{"formula": "α-cristobalite SiO2(101) with 4.9 single silanols per nm²", "case": "band of the O-H stretch of weakly hydrogen-bonded OH bonded to Si (one mode per cell) at the reacting site after the step O-MoCl4* + H2S → O-MoCl3(SH)* + HCl (earlier: MoCl5 binds at O-H and loses Cl as HCl), 1.6 nm² cell", "xc": "rev-vdW-DF2", "remark": "not checked against measurements; the product may have lower forms", "out-of-plane IR intensity per cell [km/mol]": 20}
{"formula": "β-Si₃N₄(0001) with NH₂ and NH coverages of 6.0 and 6.0 nm⁻²", "case": "band of the symmetric N-H stretch of weakly hydrogen-bonded NH2 bonded to Hf and Si (one mode per cell) at the reacting site after the step N-H* + HfBr4 → N-HfBr3* + HBr, supercell cross-section 1.5 nm²", "xc": "r²SCAN+rVV10", "remark": "not checked against measurements; the product may have lower forms", "out-of-plane IR intensity per cell [km/mol]": 0.0}
{"formula": "otherwise hydrogen-covered silicon (111) face", "case": "band of the antisymmetric Ge-H stretch of GeH3 bonded to Si (2 modes per cell) at the reacting site after the step GeH4(g) → GeH3* + H* (at two neighbouring top atoms (bare Si and bare Si)), supercell cross-section 1.2 nm²", "xc": "r²SCAN+rVV10", "remark": "not checked against measurements; the product may have lower forms", "out-of-plane IR intensity per cell [km/mol]": 2.1}
{"formula": "OH-terminated amorphous InGaZnO₄ (6.9 OH nm⁻²)", "case": "band of the symmetric Si-O stretch of O bonded to C and Si (mixed with the O-C stretch of CH2 bonded to C and O; Ga-O stretch of O bonded to Ga and Si; one mode per cell) at the reacting site after the step O-H* + Si(OEt)4 → O-Si(OEt)3* + EtOH, supercell cross-section 1.2 nm²", "xc": "DFT-PBEsol", "remark": "not checked against measurements; one small patch, and a learned potential made the glass; the product may have lower forms", "out-of-plane IR intensity per cell [km/mol]": 2.3}
{"formula": "bare Mo(110)", "case": "band of the up-and-down vibration of H bonded to three Mo (mixed with the in-plane vibration of H bonded to three Mo; one mode per cell) at the reacting site after the step SiH4 → SiH3* + H*, 1.1 nm² cell", "xc": "DFT-PBEsol", "remark": "not checked against measurements; the product may have lower forms", "out-of-plane IR intensity per cell [km/mol]": 0.1}
{"formula": "hydroxylated α-Al2O3(0001), with 5.1 terminal OH and 5.1 bridging OH per nm²", "case": "band of the bend of OH bonded to three Al (mixed with the antisymmetric Al-O stretch of OH bonded to three Al; the lower in wavenumber of 2 such; 7 modes per cell), 1.4 nm² cell", "xc": "DFT-PBEsol", "remark": "not checked against measurements", "out-of-plane IR intensity per cell [km/mol]": 10}
{"formula": "bare (0001)-oriented Ru", "case": "band of the skeletal bend at C bonded to two C and four Ru (mixed with the antisymmetric Ru-C stretch of C bonded to two C and four Ru; antisymmetric Ru-C stretch of CH bonded to two C and two Ru; one mode per cell) at the reacting site after the step RuCp2 → C10H9Ru* + H* (RuCp2 dissociates at a C-H bond of a ring), supercell cross-section 1.0 nm²", "xc": "r²SCAN+rVV10", "remark": "not checked against measurements; the product may have lower forms", "out-of-plane IR intensity per cell [km/mol]": 3.6}